Simulation summary

compound	system	functional	remark	C_Q (e²qQ/h) of ⁷¹Ga [MHz]	electric field gradient asymmetry parameter
amorphous InGaZnO4 of low density (5.24 g/cm³)	Ga atom (neighbours O at 1.82, 1.85 and 1.93 Å; H at 1.55 Å; nearest metal In at 3.00 Å; 1.55 Å from the defect) at an O vacancy holding two H (charge 0; as two H on metals; the missing O was bonded to 2 Ga and 1 Zn; nearest metals Ga at 1.9 Å, Zn at 2.1 Å, Ga at 2.2 Å, In at 3.4 Å and Ga at 3.7 Å)	HSE06 on r²SCAN geometries	such values missed their lab check; a learned potential made the glass	27.2	0.75
amorphous Ga2O3	Ga atom (bonded to 6 O at 1.88 to 2.27 Å), defect-free, quenched sample 1	DFT (r2SCAN)	such values missed their lab check; a learned potential made the glass	23.8	0.88